{"formula": "a free-standing (010) film of 6 cation layers cut from antipolar orthorhombic (Pbca) HfO2", "case": "indexed on a 10.0 × 5.2 × 5.0 Å cell, with 2 H2O taken up on each face per 50 Å² cell", "xc": "LDA on r2SCAN+rVV10 geometries", "remark": "the same calculation in r2SCAN+rVV10 missed its lab check", "surface energy γ (mean of both faces, relative to the crystal and free H2O at 0 K) [J/m^2]": 0.36, "energy of adsorption on the initially bare film, per H2O (negative when energetically favoured) [eV]": -2.621}
{"formula": "Si2N2O/Si(001)", "case": "Si dangling bond (backed by three Si, a centre of the Pb family) near the interface, 0.8 Å into the Si from interface 1, total charge 0, reaction: Si-H + H′2 → Si-H′ + HH′", "xc": "HISS", "remark": "one path at one site in one model; the same calculation in HSE06 missed its lab check", "E_rel of the initial state (ref. charge-neutral passivated site alone and free H2) [eV]": 0.56, "transition-state energy relative to the isolated neutral passivated site and gas-phase H2 [eV]": 3.18, "final-state energy minus the summed energies of the separate neutral passivated site and gas-phase H2 molecule [eV]": 0.44}
{"formula": "amorphous In-Ga-Zn oxide (In:Ga:Zn = 4:1:1)", "case": "O atom (bonded to 2 In and 1 Ga; 3.12 Å from the defect) at an O vacancy holding one H (charge +1; as H on metal; the missing O was bonded to 3 In and 1 Ga; nearest metals In at 2.2 Å, In at 2.2 Å, In at 2.3 Å, Ga at 2.4 Å and In at 3.1 Å)", "xc": "r2SCAN meta-GGA", "remark": "not checked against measurements; a learned potential made the glass; without the cell's charged background, about 0.2 eV higher per unit of positive charge; with the core hole its sign may differ", "initial-state O 1s binding energy relative to the average for oxygen in the defect-free film [eV]": -0.07, "initial-state O 1s core-level shift (CLS) from the same atom's binding energy in the pristine structure [eV]": 0.12}
{"formula": "gallium zinc oxide (amorphous, 1 Ga per 5 Zn)", "case": "O atom (bonded to 1 Ga and 2 Zn; 3.98 Å from the defect) at interstitial H (charge +1; as a hydroxyl; nearest metals Zn at 2.6 Å, Zn at 2.7 Å, Zn at 2.8 Å, Zn at 3.0 Å and Zn at 3.0 Å)", "xc": "r2SCAN meta-GGA", "remark": "such values missed their lab check; a learned potential made the glass; includes a lasting rearrangement of the glass", "oxygen-17 quadrupolar coupling C_Q [MHz]": 4.66, "electric-field-gradient (EFG) asymmetry η": 0.83}
{"formula": "nitrogen substituting for oxygen in amorphous indium gallium zinc oxide (In:Ga:Zn = 3:2:1)", "case": "O site, d(In–O) = 2.08, 2.13, 2.27 Å in the defect-free cell, E_F = E_CBM, chemical potentials from ½N2 and ½O2", "xc": "r2SCAN meta-GGA", "remark": "a learned potential made the glass; not checked against measurements, and a related check on crystals missed; one site in one model", "formation energy of the defect in the +1 charge state [eV]": 5.12, "formation energy of the defect in the -1 charge state [eV]": 3.81}
{"formula": "the gas-phase reaction GeCl4(OH2) → GeCl4 + H2O", "xc": "r2SCAN-D4//PBE0-D3(BJ)", "remark": "not checked against measurements; a ligand is only loosely held", "BDE_298 [kJ/mol]": 6.5}
{"formula": "gas-phase reaction SH2 → SH + H", "xc": "CCSD(T)//PBE0-D3(BJ)", "remark": "not checked against measurements", "BDE_298 [kJ/mol]": 377.7}
{"formula": "amorphous multicomponent oxide with In, Ga and Zn cations in a mole ratio of 4:2:3", "case": "Zn atom (neighbours O at 1.88, 1.90 and 1.98 Å; H at 1.75 Å; nearest metal Ga at 2.98 Å; 1.75 Å from the defect) at an O vacancy holding one H (charge 0; as H on metal; the missing O was bonded to 2 In and 1 Zn; nearest metals In at 1.8 Å, Zn at 2.0 Å, In at 2.2 Å, In at 3.5 Å and Ga at 3.5 Å)", "xc": "LAK on r2SCAN geometries", "remark": "not checked against measurements; a learned potential made the glass; it may ionize in a larger cell; the isotropic part lacks core polarization; this form is never the stable one in HSE06", "⁶⁷Zn isotropic hyperfine parameter A_iso [MHz]": 21.7, "⁶⁷Zn hyperfine tensor eigenvalue closest to zero [MHz]": 14.2, "principal ⁶⁷Zn HFCC (middle in magnitude) [MHz]": 16.4, "⁶⁷Zn hyperfine principal value (largest in magnitude) [MHz]": 34.6}
{"formula": "CO2(ads) → CO(ads) + O(ads) on Ru(0001) at an O precoverage of 11.8 nm⁻²", "case": "in-plane cell area 1.02 nm²", "xc": "RPBE//rev-vdW-DF2", "remark": "not checked against measurements", "reaction energy with each species adsorbed separately [eV]": 0.39}
{"formula": "clean Cu2O(111)", "case": "ordered monolayer of the amine C6H7N (R-NH2 → RNH2*, R = phenyl)", "xc": "optB88-vdW on rev-vdW-DF2 geometries", "remark": "this kind of calculation missed its lab check; a non-stoichiometric surface may be more stable; at one density or more, not every molecule is bonded to the surface; at one density or more, includes a rearrangement of the surface", "packing density with the lower energy per molecule (3.23 vs. 4.84) [molecules/nm²]": 3.23}
{"formula": "gaseous TaCl5(NHMe2)", "xc": "PBE0-D3(BJ)", "dipole moment of the molecule, μ [D]": 4.82, "E(HOMO) [eV]": -8.45, "computed E_LUMO − E_HOMO [eV]": 5.29, "ZPE [kJ/mol]": 271.6, "standard entropy S° at 298 K [J/(mol K)]": 497, "harmonic wavenumber of the most intense infrared absorption [cm⁻¹]": 352}
{"formula": "CuAl (111)", "sg": "#12", "case": "outer planes as cut: AlCu/Cu/Al2/Cu2 at depths of 0.0/0.3/1.1/1.4 Å, axes: 12.1 × 4.1 × 6.9 Å", "xc": "optB88-vdW//rev-vdW-DF2", "remark": "not checked against measurements", "vacuum work function [eV]": 4.62}
{"formula": "3R-stacked bilayer MoSe2 (AbA BcB)", "case": "strain: +1% biaxial, stacking order: bottom → top, anions: uppercase", "xc": "optB86b-vdW", "remark": "not checked against measurements", "energy of the valence band top measured from the vacuum level above [eV]": -5.280, "conduction band edge E_c relative to the vacuum level on the upper side [eV]": -4.151}
{"formula": "dissociation of Al(CH3CH(CH2)CH3)Cl* into Al(CH3CH(CH2)CH3)* and Cl* on Al/Ni-terminated NiAl(110)", "xc": "rev-vdW-DF2", "remark": "this method missed its lab check; no saddle was found on the path; the top lies below the separated reactants or products", "energy barrier of the proposed pathway from the adsorbed reactant [eV]": 0.42}
{"formula": "an O vacancy in amorphous In-Zn oxide (In:Zn = 1:1)", "case": "162-atom sample no. 6", "xc": "DD-PBE0 + transition-state theory with r2SCAN prefactors", "remark": "a learned potential made the glass; not checked against measurements", "log10 of the defect diffusivity in cm²/s, charge +2, 100 °C": -18.5, "log10 of the defect diffusivity in cm²/s, charge +2, 200 °C": -15.1, "log10 of the defect diffusivity in cm²/s, charge +2, 300 °C": -12.9, "log10 of the defect diffusivity in cm²/s, charge +2, 400 °C": -11.4}
{"formula": "amorphous multicomponent oxide with In, Ga and Zn cations in a mole ratio of 2:1:1", "case": "Zn atom (bonded to 5 O; to 4 O without the defect; 2.56 Å from the defect) at interstitial H (charge -1; as a hydroxyl; nearest metals Zn at 2.5 Å, Zn at 2.6 Å, Ga at 2.7 Å, In at 2.8 Å and Ga at 3.0 Å)", "xc": "LAK on r2SCAN geometries", "remark": "such values missed their lab check; a learned potential made the glass; the structure isn't a minimum in HSE06; metals trap two of the electrons, and in HSE06 such forms are almost never as stable as charge +1; includes a lasting rearrangement of the glass", "⁶⁷Zn NMR quadrupolar coupling parameter C_Q [MHz]": -21.7}
{"formula": "beta-Ga2O3", "sg": "#12", "case": "interstitial H atom adjacent to C substituting for O, charge +3, at a 3-fold site of O, C1 but nearly Cs symmetry, local vibrational mode: the highest of 5, mainly a stretch of C-H", "xc": "HSE06 at r2SCAN's lattice", "harmonic frequency ω [cm⁻¹]": 3071}
{"formula": "H_i in a-In-Zn-O (In:Zn = 1:2)", "case": "total charge -1, hydroxyl O with neighbours Zn (2.05 Å) and In (2.14 Å), 2.73 Å between H and the next O", "xc": "r2SCAN meta-GGA", "remark": "a learned potential made the glass; this method's wavenumbers just missed their lab check", "calculated harmonic O-H stretch frequency [cm⁻¹]": 3752, "R_O-H [Å]": 0.965, "Bader atomic charge of H [e]": 0.56}
{"formula": "an isolated pair of neutral V and Sr atoms", "case": "lowest electronic state found, relative to the separate atoms", "xc": "scalar-relativistic CCSD(T)", "remark": "not checked against measurements", "two-body interaction energy at 0.35 Å separation [eV]": 4148.3, "two-body interaction energy at 0.4 Å separation [eV]": 2841.0, "two-body interaction energy at 0.45 Å separation [eV]": 2018.4, "two-body interaction energy at 0.5 Å separation [eV]": 1484.8, "two-body interaction energy at 0.6 Å separation [eV]": 857.0, "two-body interaction energy at 0.7 Å separation [eV]": 516.9}
{"formula": "Ir(CO)2* dissociation into Ir(CO)* and CO* on the Al/Ir-terminated IrAl(110) surface", "xc": "r2SCAN+rVV10//rev-vdW-DF2", "remark": "the same calculation in rev-vdW-DF2 missed its lab check; an earlier saddle may be higher", "E_TS − E_IS, with the adsorbed reactant as initial state [eV]": 0.54}
{"formula": "relaxed-Si0.5Ge0.5(001)/SiO2 heterostructure", "case": "model's 4 Si atoms bonded to three Si and one Ge in the Si0.5Ge0.5 in a stack", "xc": "PBEsol on HSE06 geometries", "remark": "atoms' shifts narrowly missed their lab check; one small model of the interface; the alloy is an ordered stand-in; the frozen core made Si's shifts 12% too large in test molecules", "site-averaged Si 2p XPS binding energy shift from the mean peak position inside the Si0.5Ge0.5 (initial-state approximation) [eV]": -0.29, "lowest initial-state Si 2p BE shift with respect to the average line position in the Si0.5Ge0.5 interior [eV]": -0.72, "top of the range of initial-state Si 2p core-level shifts referenced to the average line inside the Si0.5Ge0.5 [eV]": -0.05}
{"formula": "indium gallium oxide (amorphous, 2 In per 1 Ga)", "case": "O atom (bonded to 4 In; 2.94 Å from the defect) at an O vacancy holding two H (charge 0; as two H on metals; the missing O was bonded to 4 In; nearest metals In at 2.1 Å, In at 2.2 Å, In at 2.6 Å, In at 2.6 Å and In at 3.5 Å)", "xc": "LAK on r2SCAN geometries", "remark": "such values missed their lab check; a learned potential made the glass", "oxygen-17 quadrupolar coupling C_Q [MHz]": -1.51}
{"formula": "rhombohedral Sb2Te3", "sg": "R-3m", "case": "vanadium (V, which isn't a vacancy) on Sb's site, in the growth that favours it most, with chemical potentials relative to the elements of -1.22 eV for V and 0 eV for Sb", "xc": "r2SCAN+rVV10 with HSE06 band edges", "remark": "an unsure finite-size correction; not checked against measurements", "charge-state -1 formation energy (E_F at the VB maximum) [eV]": 0.42, "defect formation energy with E_F halfway between the VBM and CBM [eV]": 0.20}
{"formula": "amorphous In-Ga-Zn oxide (In:Ga:Zn = 1:2:1)", "case": "O atom (bonded to 1 In and 2 Ga; 3.57 Å from the defect) at an O vacancy (charge 0; the missing O was bonded to 1 In and 2 Ga; nearest metals In at 1.6 Å, Ga at 1.7 Å, Ga at 2.9 Å, In at 3.1 Å and Zn at 3.4 Å)", "xc": "r2SCAN meta-GGA", "remark": "such values missed their lab check; a learned potential made the glass; includes a lasting rearrangement of the glass", "oxygen-17 quadrupolar coupling C_Q [MHz]": 3.52, "electric-field-gradient (EFG) asymmetry η": 0.36}